Simulation summary

## bare W(110), reaction HfCpCl3 → C5H4Cl3Hf* + H* (by C-H scission; HfCpCl3 = trichloro(cyclopentadienyl)hafnium), 1.13 nm² cell
RPBE//r2SCAN+rVV10 results
remark: not checked against measurements
reaction energy (from the separated reactants to the adsorbed products): -1.06 eV

## dissociation of adsorbed SiHCH2CHCH2 into adsorbed SiCH2CHCH2 and an adsorbed H atom on Si-terminated MnP-type RhSi(011) (axes b < a < c)
RPBE//rev-vdW-DF2 results
remark: not checked against measurements
reaction energy (each species adsorbed separately): -0.18 eV